Calculations on a W4Re(0001) slab (R-3m) (13.6 Å slab) with DFT-PBEsol yield a work function of 4.1 eV.
With DFT-PBEsol, we obtain for a (110) surface slab of boron arsenide (thickness ≈ 14 Å, P substituted for the outermost As) a work function of 5.1 eV.
Calculations on a C38-type manganese aluminum germanide(100) slab (9.6 Å slab) with DFT-PBEsol yield a work function of 4.6 eV.
With DFT-PBE, we obtain for a VNiSi(110) slab (F-43m) (5.8 Å slab) a work function of 4.6 eV.
Calculations on a NbW2Si6(100) slab (C2/m) (4.0 Å slab) with DFT-PBE yield a work function of 4.7 eV.
With DFT-PBE, we obtain for a Nb4CN2(100) slab (I4/mmm) (6.6 Å slab) a work function of 3.4 eV.
With DFT (LDA), we obtain for a CoGa3(100) slab (P42/mnm) (6.3 Å slab) a work function of 4.3 eV.
With DFT (LDA), we obtain for a Ge4Si3C(010) slab (Cm) (7.5 Å slab) a work function of 4.6 eV.